First-principles data

trigonal Hf2PtS6 (P-3m1); rev-vdW-DF2; E_form -1.31 eV/atom